Computed values

Task: estimate the r2SCAN+U shifted to the HSE06 gap result for CoF₄Sr in Ama2.
Answer: direct absorption onset at α = 1 μm⁻¹ 6.11 eV, theoretical absorption edge offset above Eg 1.13 eV, direct absorption onset at α = 10 μm⁻¹ 7.28 eV, α_dir(589 nm) 0.00 per μm and η_max of an ideal 0.5 μm thick solar cell (direct transitions only) 0.0 %